crystal & space group & case & functional & remark & result \\
\hline
4H-SiC(0001), with one H on each top Si atom, after adsorbing 6.1 H per nm² & - & removal of one surface atom as CH4(g), 0.98 nm² supercell & rev-vdW-DF2//r2SCAN+rVV10 & not checked against measurements; a rebuilt layer, which a real surface needn't reach; an upper bound; on the hexagonally stacked one of this polytype's two terraces & energy cost of removal at the easiest site found, with any ligands abstracted from the surface 2.98 eV \\
a-InGaZnO$_{4}$ (cooling rate 3 K/ps) & - & O atom (bonded to 3 In and 1 Zn; 3.53 Å from the defect) at an O vacancy holding two H (charge +2; as one H on metal and a hydroxyl; the missing O was bonded to 2 In and 1 Zn; nearest metals In at 2.1 Å, Zn at 2.1 Å, In at 2.2 Å, Ga at 2.9 Å and Zn at 3.4 Å) & r2SCAN & such values missed their lab check; a learned potential made the glass & NQCC C_Q for ¹⁷O -2.69 MHz; quadrupolar asymmetry 0.49 \\
Zn–Rh pair (neutral atoms, isolated) & - & lowest-energy state found, separate α and β spatial orbitals & scalar-relativistic r2SCAN & - & ⟨S^2⟩ at 2.2 Å separation 1.00 \\
amorphous HfO$_{2}$ surface at a coverage of 6.7 OH per nm² & - & Si atom (bonded to 3 H and N) of intact adsorbed SiH3(NiPr2), areal coverage of 0.84 per square nanometer & r2SCAN on r2SCAN+rVV10 geometries & one small patch, and a learned potential made the glass & ground-state Bader charge of Si 2.74 e; QTAIM charge of Si in the presence of the core hole, including the hole's charge 2.09 e; number of electrons gained by the adsorbate on core-hole formation from Bader analysis, which overestimates the charge transfer 0.14 \\
the gas-phase dissociation Si2HCl5⁺ → SiCl3SiHCl⁺ (rearranged) + Cl & - & parent molecule: pentachlorodisilane & ωB97M-V//ωB97X-D3(BJ) & not checked against measurements & energy change on dissociation at 0 K 2.37 eV \\
LuZn2 & Imma & r2SCAN structure, axes a < b < c & r2SCAN + Boltzmann transport with a constant mean free path & not checked against measurements & three-axis average of the transverse orbital MR at a field-mean free path product of 100 T nm 1.1 %; three-axis average of the transverse orbital MR at a field-mean free path product of 1000 T nm 27 %; longitudinal Lorentz-force magnetoresistance Δρ/ρ$_{0}$ (three-axis mean, B × mean free path = 100 T nm) 0.44 %; longitudinal Lorentz-force magnetoresistance Δρ/ρ$_{0}$ (three-axis mean, B × mean free path = 1000 T nm) 10 % \\
the gas-phase dissociative electron attachment e⁻ + PBr → P + Br⁻ & - & - & PBE0-D3(BJ)//ωB97X-D3(BJ) & not checked against measurements & thermochemical threshold E$_{th}$(0 K) -0.36 eV \\
H at an O vacancy site in amorphous In Ga oxide with In and Ga in the atomic ratio 1:2 & - & charge state -1, H bonded to Ga (1.70 Å) and In (1.99 Å), closest O 2.50 Å away from H & r2SCAN & a learned potential made the glass; this method's wavenumbers just missed their lab check & highest hydrogen mode frequency, harmonic 1557 cm⁻¹; Bader charge of H -0.51 e \\
a free-standing (0001) film of 6 cation layers cut from wurtzite (P63mc) AlN & - & 2×2 cell, with 2 × (Cl⁻ added on the positive face and H⁺ added on the negative face) per 33 Å² cell & HSE06 on r2SCAN+rVV10 geometries & not checked against measurements; sensitive to the arrangement of H; the k-mesh can miss a band edge & ionisation energy of the positively polarised face 4.46 eV; ionisation potential at the negatively polarised face 5.56 eV; E$_{ea}$ (positively polarised face) 3.05 eV; electron affinity E$_{vac}$ − E$_{C}$ on the side with negative bound polarization charge 4.15 eV; calculated bandgap energy (counting any surface states) 1.4 eV \\
polar orthorhombic (Pca21) Hf$_{0.5}$Zr$_{0.5}$O$_{2}$ with Sc on 6.25% of the cation sites and compensating vacancies on 1.56% of the O sites & - & (001) thin film, +2% epitaxial strain, one Hf$_{15}$Zr$_{15}$Sc$_{2}$O$_{63}$ SQS supercell, lowest unconstrained path found for ferroelectric switching of 32 f.u. & HSE06 on r2SCAN+rVV10 geometries & - & calculated bandgap energy (at the transition state) 5.2 eV \\
indiffusion of atomic hydrogen at the aluminum/iridium-terminated IrAl(110) surface & - & the most weakly bound atom of an adsorbed layer of 9.8 H atoms/nm² (5 per cell), with the others left on the surface, from its most stable site up to 2.15 Å deep to that 2.15 to 4.3 Å deep, no tunneling & r2SCAN+rVV10 + harmonic transition-state theory on rescaled rev-vdW-DF2 geometries and vibrations & not checked against measurements & lg(k/s⁻¹) at 200 °C 4.4; lg(k/s⁻¹) at 300 °C 6.0; lg(k/s⁻¹) at 400 °C 7.0 \\
amorphous phase of In-Ga-Zn-O with 10:1:1 cation stoichiometry & - & O atom (of a hydroxyl; neighbours In at 2.08 Å (which has 5 O), In at 2.13 Å (6 O); H at 0.970 Å; 0.97 Å from the defect) at interstitial H (charge +1; as a hydroxyl; nearest metals In at 2.5 Å, In at 2.7 Å, Ga at 2.7 Å, In at 2.8 Å and In at 2.9 Å), broadening of 1 eV, energy axis shifted so the ZnO peak matches experiment & r2SCAN with a full core hole & not checked against measurements; a learned potential made the glass; includes a lasting rearrangement of the glass & peak absorption cross section at the oxygen K edge (1st peak out of 3) 1.05 Mb; O K-edge XANES peak height (absolute cross section, 2nd of 3 peaks) 0.95 Mb; σ$_{peak}$ (O K-edge XAS, peak 3 of 3) 0.54 Mb \\
single-silanol-terminated (101) surface of α-cristobalite SiO$_{2}$ with a hydroxyl density of 4.9 nm⁻² & - & etch step (*O)2ZrF2 + H2O(g) → (*O)ZrF2(OH)···*OH (H2O adding across the Zr-O back bond; once the site has reacted with 1 HF; Zr in place of the reacting Si atom; the site also has a dative bond to *OH), cell area 1.63 nm² & rev-vdW-DF2//r2SCAN+rVV10 & r2SCAN+rVV10 missed its lab check on barriers & activation barrier relative to the adsorbed reactants 0.75 eV; E(TS) − E(separated reactants) -0.11 eV; energy barrier for the reverse reaction 0.02 eV \\
amorphous phase of In-Ga-Zn-O with 1:3:6 cation stoichiometry & - & O atom (bonded to 2 Ga and 2 Zn; 3.70 Å from the defect) at interstitial H (charge -1; as a hydroxyl; nearest metals Zn at 2.4 Å, Ga at 2.4 Å, Zn at 2.6 Å, Ga at 2.9 Å and Zn at 3.2 Å) & LAK on r2SCAN geometries & such values missed their lab check; a learned potential made the glass; it may ionize in a larger cell; metals trap two of the electrons, and in HSE06 such forms are almost never as stable as charge +1; the sign means little, as η is near 1 & NQCC C_Q for ¹⁷O -2.38 MHz \\
aqueous complexation reaction [Ru(H$_{2}$O)$_{6}$]³⁺ + C$_{5}$H$_{10}$NO$_{2}$S⁻ = [Ru(C$_{5}$H$_{10}$NO$_{2}$S)(H$_{2}$O)$_{3}$]²⁺ + 3 H$_{2}$O & - & ligand, in any protonation state: L-methioninate & ωB97M-V/C-PCM//B3LYP-D4 with no outer waters & the same calculation in ωB97M-V/SMD missed its lab check & log10 of the stability constant at 25 °C 49.3 \\
hcp Ru(0001) / 7 atomic planes of bcc Mo(110) / hcp Ru(0001) junction & - & bottom-to-top order, 15:14:15 commensurate interface supercell (surface cells per layer), max. strain 1.8%, layer-to-layer twist of close-packed rows 11°, then 11° & PBEsol & the same calculation in r2SCAN missed its lab check; an idealized interface & Mo/upper Ru interface work of adhesion 5.26 J/m^2 \\
vapor-phase abstraction reaction of Ga(CH$_{3}$)$_{3}$ with hydrogen atoms producing Ga(CH$_{2}$)(CH$_{3}$)$_{2}$ and H$_{2}$ & - & - & PBE0-D3(BJ)//ωB97X-D3(BJ) & the same calculation in ωB97M-V missed its lab check on activation energies & ΔH‡(298 K) relative to separated reactants on the doublet surface 18.8 kJ/mol \\
Ta(NtBu)(NEt2)3 adsorbed on hydroxylated anatase TiO2(001), with 4.7 terminal OH per nm² & - & coverage 0.39 per nm², reacted: TaC16H40N4 (with H from the surface, unbound) & RPBE-D3//r2SCAN+rVV10 & not checked against measurements; the real surface's reconstruction is left out; other products may be lower & reaction energy for chemisorption from the gas, with reaction at the surface (negative = exothermic) -2.12 eV \\
amorphous In-Ga-Zn oxide (In:Ga:Zn = 1:3:2) & - & O atom (bonded to 2 Ga and 1 Zn at 1.81 to 1.97 Å), defect-free, quenched sample 7 & r2SCAN & such values missed their lab check; a learned potential made the glass & NQCC C_Q for ¹⁷O 5.72 MHz; quadrupolar asymmetry 0.27 \\
nitrogen-containing SiO$_{2}$ on the ±(0001) surfaces of 4H-SiC & - & Si atom (bonded to 2 O at 1.60 to 1.63 Å, 1 N at 1.74 Å and 1 Si at 2.43 Å; 1.5 Å from the defect's centre; 1.8 Å into the amorphous SiO2 from the interface at the Si face (0001) of 4H-SiC) at an O vacancy (charge 0; 2.0 Å into the amorphous SiO2 from the interface at the Si face (0001) of 4H-SiC) in a stack & r2SCAN ΔSCF on HSE06 geometries & atoms' shifts narrowly missed their lab check; one small model of the interface; the frozen core made Si's shifts 12% too large in test molecules; includes this model's interface dipole & ΔE$_{B}$(Si 2p) relative to the mean E$_{B}$ inside the 4H-SiC without the defect 1.23 eV \\
asymmetric 43.2° grain boundary (5 -8 4)/(-10 -2 1) (Σ35) in CsCl-type RuAl & - & - & r2SCAN & - & largest-hole radius (distance to nearest atomic nucleus) 2.12 Å \\
polar orthorhombic (Pca21) Hf$_{0.5}$Zr$_{0.5}$O$_{2}$ with Zn on 6.25% of the cation sites and compensating vacancies on 3.12% of the O sites & - & zero stress, one Hf$_{15}$Zr$_{15}$Zn$_{2}$O$_{62}$ special quasirandom structure (SQS) & r2SCAN & not checked against measurements & calculated bandgap energy (counting any defect levels) 4.1 eV \\
w-Ga$_{0.75}$Sc$_{0.25}$N:Y with Y at 4.17% of cation sites & - & zero stress, one Ga$_{34}$Sc$_{12}$Y$_{2}$N$_{48}$ special quasirandom structure (SQS) & HSE06 & not checked against measurements & lattice constant a 3.301 Å; unit-cell dimension along the c axis 5.211 Å \\
SiF$_{3}$N(CH$_{3}$)$_{2}$(ads) → N(CH$_{3}$)$_{2}$(ads) + SiF$_{3}$(ads) on Mo$_{3}$Si(110) with Si termination & - & - & optB88-vdW//rev-vdW-DF2 & not checked against measurements & reaction energy with each species adsorbed separately -0.42 eV \\
substrate-free ZrO$_{2}$ film with a thickness of 8 cation layers, cut parallel to the (001) plane of the polar Pca21 crystal & - & polar axis along c, clean surfaces, labeled by the as-cut polarization & r2SCAN+rVV10 & not checked against measurements; the film left that phase as it relaxed, and what it became depends on the search & excess normal force per unit width per face along the 5.06 Å cell edge (positive in tension) -0.87 N/m; excess stress per surface transverse to the 5.06 Å cell edge (positive values tensile) 7.41 N/m; excess shear stress per face along the 5.06 Å cell edge (absolute value) 4.76 N/m \\
N_O defect in a-In-Ga-Zn-O with a cation ratio of In:Ga:Zn = 2:2:1 & - & at an O site originally bonded to In at 2.12 Å, Zn at 2.13 Å, In at 2.19 Å, In at 2.25 Å, Fermi level at the conduction band minimum, against ½N2 and ½O2 & HSE06 & a learned potential made the glass; not checked against measurements, and a related check on crystals missed; a single hole may be bound too weakly; one site in one model & formation energy in charge state 0 4.70 eV \\
reaction Hf(N(CH3)2)2N* + H* → Hf(N(CH3)2)N* + HN(CH3)2* on Hf/N-terminated HfN(100) & - & - & r2SCAN+rVV10//rev-vdW-DF2 & this method puts whole depositions too far uphill; the program warned about an electronic state & reaction energy with each species adsorbed separately 1.78 eV \\
hydroxylated α-Al$_{2}$O$_{3}$(0001) (15.3 μ-OH nm⁻²) after Cl-for-OH substitution at 10.2 nm⁻² & - & 1.37 nm² supercell & r2SCAN+rVV10 & a rebuilt layer, which a real surface needn't reach & number of cleaved back bonds in the supercell 13 \\
the aqueous half-reaction [SnF3(H2O)3]⁺ + 2 e⁻ ⇌ [SnF3]⁻ + 3 H2O & - & - & ωB97M-V/SMD//B3LYP-D4 with 12 explicit outer waters & the method's mean absolute error on like measurements is 0.19 V & standard reduction potential vs. SHE 0.04 V \\
polar orthorhombic (Pca21) HfO2 with Ce on 12.5% of the cation sites, with the dopants clustered on neighbouring sites & - & stress-free, Hf28Ce4O64 cell, single domain, axis 1 the long one and 3 along the polarization as counted from fluorite & r2SCAN+rVV10 & not checked against measurements & elastic constant C$_{44}$ 92 GPa; elastic constant C$_{55}$ 88 GPa; elastic constant C$_{66}$ 124 GPa \\
the fcc Cu(111) / 7.5 F atoms per nm² / fcc Cu(111) junction & - & listed from the bottom up, close-packed rows parallel, the two leads twinned & r2SCAN + Landauer transport & this method missed its lab check on sharp joins of pure metals; an idealized interface & resistance-area product 1.11 fΩ m²; ⟨R⟩, average electron reflection probability 55.4 %; ballistic Landauer conductance per unit area 0.4979 ×10¹⁵ S/m² \\
gaseous ZnMe(CF3) & - & name: methyl(trifluoromethyl)zinc & ωB97M-V//ωB97X-D3(BJ) & - & Zn 4s weight in the excess-electron MO of the relaxed anion 41 %; C 2p weight in the excess-electron MO of the relaxed anion 14 %; C 2s weight in the excess-electron MO of the relaxed anion 9 %; share of the attached electron's orbital in the relaxed anion not accounted for by the isolated atoms' occupied shells 34 %; r$_{rms}$ of the extra electron's orbital in the relaxed anion 2.3 Å \\